We ran HSE12s on the (11-20) surface of V4GeSiN2 (P-6m2) (5.9 Å thick film) and found that its theoretical band gap is 0.00 eV.
We ran hybrid DFT (HSE06) on Ba5SrS6 (C2/m) and found that its mean distance from S to its 6 nearest neighbours is 3.175 Å.
When neutral Cu in an interstitial position in Ba3Hf2MnO9 (P-3m1) (simulation box of 30 atoms) is calculated with hybrid DFT (HSE06) (remark: doubtful), the theoretical widest gap near the Fermi level is 1.970 eV.
When Cu substituting for Mn in B2 MnPd (Pm-3m) (1 in 16) is calculated with hybrid DFT (HSE06), the density of states within about 0.4 eV of the Fermi level is 0.360 states/eV per atom, the spin polarisation near the Fermi level is -1.82 %, the net spin moment of the cell is 4.679 μB and the largest spin moment on one atom is 4.528 μB.
We ran HSE12s on Hf3ZrBi2P2 (P3m1) and found that its density of states within about 0.4 eV of the Fermi level is 0.247 states/eV per atom.
We ran DFT (r2SCAN) on TaNbNi (Fddd) and found that its energy of formation is -0.19 eV per atom.
When Pt replacing Ta in ditantalum silicide (I4/mcm) (1 in every 16 substituted) is calculated with r2SCAN+D3(BJ)+SOC, the density of states within about 0.4 eV of the Fermi level is 0.494 states/eV per atom.
When Si substituting for Al in In3Al2P5 (C2/m) (1 in 6) is calculated with r2SCAN+rVV10 (remark: doubtful: the cells may differ in a second way, such as a distortion that only some of them made, so their differences needn't come from the stated change), the density of states within about 0.4 eV of the Fermi level is 0.243 states/eV per atom.